Measurements on InN (P63mc) find a formation enthalpy of -4.8 kcal/mol (298 K). Calculations on rock-salt InN (Fm3̄m, no. 225) (initial space group Cmcm) with PET-OMAD-S (machine-learned potential) yield a heat of formation of 0.1 eV atom⁻¹. Calculations on MoW (Imma, no. 74) (initially C2/m) with LDA (remark: doubtful: it includes the strain energy of another functional's geometry) yield a heat of formation of 0.0 eV atom⁻¹. Calculations on BrITl₂ (P4/mmm, no. 123) with r²SCAN yield a heat of formation of -0.9 eV atom⁻¹. With SevenNet-l3i5 (machine-learned potential), we obtain for Mg₃N₈W₂Zn₃ (Pm, no. 6) a heat of formation of -0.6 eV atom⁻¹. Calculations on GePb₂Sn (P4̄m2, no. 115) with r²SCAN yield a heat of formation of 0.2 eV atom⁻¹. Calculations on Al₃C₅Ti₃ (P6₃/mmc, no. 194) with vdW-DF-C09 (remark: doubtful: it includes the strain energy of another functional's geometry) yield a heat of formation of -0.5 eV atom⁻¹. With MACE-MPA-0 (machine-learned potential), we obtain for HgPb₃S₂Te₂ (P4/mmm, no. 123) a heat of formation of -0.3 eV atom⁻¹. With LDA, we obtain for TiMoRu2 (P4/mmm) (remark: doubtful: it includes the strain energy of another functional's geometry) a heat of formation of -0.3 eV atom⁻¹. Calculations on WMoO6 (P4/mmm) with PBE (remark: doubtful: it includes the strain energy of another functional's geometry) yield a heat of formation of -2.0 eV atom⁻¹. As measured, PbTiO3 (macedonite, P4mm) has a formation enthalpy of -1198.7 kJ/mol (298.15 K). Calculations on PbTiO3 (Amm2) with SevenNet-0+D3(BJ) (machine-learned potential) yield a heat of formation of -2.4 eV atom⁻¹. With PET-OMat-S (machine-learned potential), we obtain for As₃In₄Sb (Pmm2, no. 25) a heat of formation of -0.2 eV atom⁻¹. When O3W (Pm-3m) is measured, the formation enthalpy is -843 kJ/mol (ReO3 type). With PBEsol, we obtain for O₃W (Pm3̄m, no. 221) (remark: doubtful: it includes the strain energy of another functional's geometry) a heat of formation of -2.2 eV atom⁻¹. With PBE+U, we obtain for Fe₄GdMn₈ (I4/mmm, no. 139) a heat of formation of 0.0 eV atom⁻¹. With PBE, we obtain for InP₃Sb₂ (P6̄m2, no. 187) a heat of formation of 0.2 eV atom⁻¹. Calculations on In₂Se₄Zn (Ama2, no. 40) with PBEsol yield a heat of formation of -0.6 eV atom⁻¹. With PET-OMAD-S (machine-learned potential), we obtain for GaAlAsSb (R3m) a heat of formation of -0.2 eV atom⁻¹. Calculations on Be₃CuO₄ (Amm2, no. 38) with r2SCAN+rVV10 (remark: doubtful: it includes the strain energy of another functional's geometry) yield a heat of formation of -2.3 eV atom⁻¹. Calculations on In₂Ni₃O₈V (R3̄m, no. 166) with PBE+U yield a heat of formation of -1.8 eV atom⁻¹. With PBEsol, we obtain for Al₂BaIn₂ (Imm2, no. 44) a heat of formation of -0.3 eV atom⁻¹. With AM05, we obtain for MgLu2Se4 (Fd-3m) a heat of formation of -1.6 eV atom⁻¹. With RPBE, we obtain for OZr₃ (P6₃22, no. 182) (remark: doubtful: it includes the strain energy of another functional's geometry) a heat of formation of -1.3 eV atom⁻¹. With PBEsol, we obtain for Ga₂InN₅Sc₂ (R3m, no. 160) a heat of formation of -0.8 eV atom⁻¹. With PBE+D3, we obtain for AlGaIn₂Sb₄ (P4̄m2, no. 115) a heat of formation of -0.1 eV atom⁻¹. With PET-OMAD-S+D3(BJ) (machine-learned potential), we obtain for GaInS₂ (P6̄m2, no. 187) a heat of formation of -0.6 eV atom⁻¹.